DFT results

crystal, space group, case, functional, remark, average carrier speed at the Fermi level [×10⁵ m/s]
Y3Ge5, Fdd2, "r2SCAN structure, axes a < c < b", HSE06, -, 5.06
CuAu-type NaBi, -, r2SCAN-relaxed structure, r2SCAN, "without dispersion, so weakly bound layers or chains may lie too far apart; the lattice has imaginary phonons at 295 K in one or more functionals", 14.6
ScCu4Sn, F-43m, r2SCAN-relaxed structure, PBEsol, the lattice has imaginary phonons at 295 K in one or more functionals, 3.99
hcp Hf, P63/mmc, r2SCAN structure, r2SCAN + SOC, -, 5.00
Pt2CuIn, P4/mmm, r2SCAN-relaxed structure, r2SCAN + SOC, -, 7.81
InP3, R-3m, r2SCAN structure, r2SCAN + SOC, -, 5.54
CaRh3B2, P6/mmm, r2SCAN-relaxed structure, r2SCAN, -, 6.74
Ag, Fm-3m, r2SCAN structure, LAK, -, 15.3
Li9Al4, C2/m, r2SCAN-optimized geometry with lattice parameters b < c < a, HSE06, -, 8.10
Mg2Ir5GaB2, P4/mbm, r2SCAN structure, r2SCAN + SOC, -, 6.26
Cs2AgAuCl6, Fm-3m, r2SCAN structure, LAK, "without dispersion, so weakly bound layers or chains may lie too far apart", 5.90
Ti2TlC, P63/mmc, r2SCAN structure, r2SCAN + SOC, -, 5.18
Lu2CoGa8, P4/mmm, r2SCAN-relaxed structure, LAK, -, 7.99
CaPdSn2, Cmcm, "r2SCAN-relaxed structure, a < c < b", r2SCAN, -, 8.30
B20 PtGa, -, r2SCAN-relaxed structure, HSE06, -, 6.58
La5Pb3P, P63/mcm, r2SCAN-relaxed structure, PBEsol, "its Fermi surface is small, so slight doping could change this greatly", 1.83
TaCr2, P63/mmc, r2SCAN-relaxed structure, r2SCAN + SOC, -, 2.67
BaCd, Pm-3m, r2SCAN-relaxed structure, r2SCAN, -, 6.81
YIrSi, Pnma, "at the r2SCAN equilibrium geometry, lattice constants ordered b < a < c", HSE06, -, 3.85
Nb3Te4, P63/m, r2SCAN structure, PBEsol, "without dispersion, so weakly bound layers or chains may lie too far apart", 2.24
cubic rhodium silicide, P213, r2SCAN-relaxed structure, r2SCAN + SOC, -, 3.30
CaCu5-type SrCu5, -, r2SCAN-relaxed structure, PBEsol, -, 7.05
CaAu4Cd2, I4/mmm, r2SCAN-relaxed structure, PBEsol, -, 9.59
A15 Mo3Al, Pm-3n, r2SCAN-relaxed structure, PBEsol, -, 5.02